Computed values

[DFT (r2SCAN)] SrV2O5 (space group Pmmn), start: r²SCAN: band gap of the r2SCAN run from which G0W0 starts = 1.18 eV
[DFT (r2SCAN)] MnVO4 (space group Imma), start: r²SCAN: band gap of the r2SCAN run from which G0W0 starts = 1.14 eV
[DFT (r2SCAN)] calcite-type vanadium borate (space group R-3c), start: r²SCAN: band gap of the r2SCAN run from which G0W0 starts = 0.40 eV
[DFT (r2SCAN)] Na2CuF4 (space group P21/c), start: r²SCAN: band gap of the r2SCAN run from which G0W0 starts = 1.76 eV
[DFT (r2SCAN)] ilmenite-type NiMnO3, start: r²SCAN: band gap of the r2SCAN run from which G0W0 starts = 1.73 eV
[DFT (r2SCAN)] Rb2NiO2 (space group I4/mmm), start: r²SCAN: band gap of the r2SCAN run from which G0W0 starts = 2.04 eV
[DFT (r2SCAN)] BaLaMgRuO6 (space group I-4), start: r²SCAN: band gap of the r2SCAN run from which G0W0 starts = 1.18 eV
[DFT (r2SCAN)] HfNbO4 (space group I41md), start: r²SCAN: band gap of the r2SCAN run from which G0W0 starts = 0.29 eV